NiSi growth by thermal ALD from the tetramethylethylenediamine complex Ni(tmeda)Cl₂ followed by SiH₃N(CH₃)₂ on a NiSi(111) surface terminated by both Ni and Si, doses: 10 Pa for 2 s then 100 Pa for 10 s, with 5 s purges, tmeda: tetramethylethylenediamine
functional: a mean-field microkinetic model on rev-vdW-DF2 (worse than guessing on published processes)
remark: this model missed its lab check; growth from the precursor alone may be false; the model has no sink for the precursor's carbon, so any that stays limits growth; some by-products' volatility is assumed; self-limited growth, off the film's composition, with solid C favoured; the amount may depend on the film's assumed reach
net areal density of Ni atoms added per cycle at 200 °C: 11 atoms/nm²
net areal density of Si atoms added per cycle at 200 °C: 23 atoms/nm²
net areal density of Ni atoms added per cycle at 300 °C: 19 atoms/nm²
net areal density of Si atoms added per cycle at 300 °C: 38 atoms/nm²
net areal density of Ni atoms added per cycle at 400 °C: 19 atoms/nm²
net areal density of Si atoms added per cycle at 400 °C: 38 atoms/nm²

thermal ALD of Ni2Si on Ni-terminated δ-Ni2Si(100) (axes b < a < c) from Ni(CH2CHCH2)Cp, then SiH2I2, doses: 10 Pa for 2 s then 100 Pa for 10 s, with 5 s purges
functional: a mean-field microkinetic model on rev-vdW-DF2 (worse than guessing on published processes)
remark: this model missed its lab check; growth from the precursor alone may be false; the precursor already loosens a ligand as it lands; the model has no sink for the precursor's carbon, so any that stays limits growth; some by-products' volatility is assumed; saturation is unsure, as dense layers rebuild the surface; by-products leave only because the model's crowding weakens their binding; self-limited growth, off the film's composition, with solid SiC favoured
net areal density of Ni atoms added per cycle at 100 °C: 1.6 atoms/nm²
net areal density of Si atoms added per cycle at 100 °C: 3.1 atoms/nm²

thermal ALD of NiSi2 on Si-terminated NiSi2(111) from Ni(dmap)2, then SiH4, doses: 10 Pa for 2 s then 100 Pa for 10 s, with 5 s purges, dmap: 1-dimethylamino-2-propoxide
functional: a mean-field microkinetic model on optB88-vdW//rev-vdW-DF2 (worse than guessing on published processes)
remark: this model missed its lab check; growth from the precursor alone may be false; the model has no sink for the precursor's carbon, so any that stays limits growth; saturation is unsure, as dense layers rebuild the surface; no growth of NiSi2, with solid SiO2 favoured; that may be false, as this functional puts deposition too far uphill
net areal density of Ni atoms added per cycle at 100 °C: 0.00 atoms/nm²
net areal density of Si atoms added per cycle at 100 °C: 0.00 atoms/nm²
net areal density of Ni atoms added per cycle at 400 °C: 0.00 atoms/nm²
net areal density of Si atoms added per cycle at 400 °C: 0.00 atoms/nm²